Calculated properties

Q: What does RPBE//r2SCAN+rVV10 give for the etch step (*O)3SiF + HF(g) + H2O(g) → (*O)2SiF2 + *OH + H2O(g) (HF breaking the Si-O back bond, with H2O as the proton's relay; biaxially strained by +4%) on hydroxylated α-cristobalite SiO<sub>2</sub>(101) surface with a single-silanol density of 4.9 OH/nm² (1.76 nm² surface cell) (remark: r2SCAN+rVV10 missed its lab check on barriers)?
A: The activation barrier relative to the adsorbed state is 1.62 eV, the energy of the TS referenced to the separated reactants is 0.85 eV, the reverse barrier height referenced to the adsorbed products is 0.78 eV and the overall barrier including desorption (largest rise from any state to a later one) is 1.62 eV.

Task: estimate the RPBE//r2SCAN+rVV10 result for the reaction Si(SiH3)4(g) → Si(SiH3)3* + SiH3* (dissociative adsorption) at neighbouring atoms of two dimers in one row (bare Si and bare Si) on otherwise H-terminated Si(001)-(2×1) (2.36 nm² surface cell) (remark: r2SCAN+rVV10 missed its lab check on barriers; a lower path may exist).
Answer: activation barrier relative to the adsorbed state 0.73 eV, apparent barrier referenced to separated reactants 1.20 eV, E<sub>a</sub>,rev 2.60 eV and energetic span of the reaction path (largest rise from any state to a later one) 1.20 eV

Task: estimate the RPBE//r2SCAN+rVV10 result for the etch step (*Ge)(*GeH)2GeF + HCl(g) → (*GeH)2GeClF + *GeH (HCl breaking the Ge-Ge back bond) on Ge(110) surface with each topmost Ge atom bonded to one H atom (1.36 nm² surface cell) (remark: r2SCAN+rVV10 missed its lab check on barriers).
Answer: activation barrier relative to the adsorbed reactants 1.95 eV, ΔE‡ measured from the separated reactants 1.89 eV and E<sub>a</sub>,rev 1.76 eV

Task: estimate the RPBE//r2SCAN+rVV10 result for the reaction B-N-H* + BCl3 → B-N-BCl2* + HCl (next cycle's ligand exchange; following N-H* + BCl3 → N-BCl2* + HCl and then N-BCl2* + NH3 → N-BCl(NH2)* + HCl and then N-BCl(NH2)* + NH3 → N-B(NH2)2* + HCl; the grafted B is bonded to one NH of the surface) on (0001)-oriented beta-Si<sub>3</sub>N<sub>4</sub> with surface concentrations of 6.0 NH<sub>2</sub>/nm2 and 6.0 NH/nm2 (1.50 nm² supercell) (remark: r2SCAN+rVV10 missed its lab check on barriers).
Answer: energy barrier relative to the adsorbed reactants 0.35 eV, E(TS) − E(separated reactants) -0.35 eV, reverse activation barrier E<sub>a</sub>,r with respect to the adsorbed products 0.27 eV and overall energy barrier including desorption (largest rise from any state to a subsequent one) 0.35 eV